Task: estimate the PET-OMAD-S (machine-learned potential) result for TiAuAl intermetallic in F-43m.
Answer: v<sub>L</sub> (polycrystal) 5.189 km s⁻¹, v<sub>t</sub> (polycrystal) 2.817 km s⁻¹ and Debye temperature Θ<sub>D</sub> from the average sound velocity 354.4 K

Q: What does DFT (r2SCAN) give for Mg<sub>4</sub>Ru<sub>2</sub>IrAu intermetallic in C2/m?
A: The atomic volume is 15.3 Å^3/atom.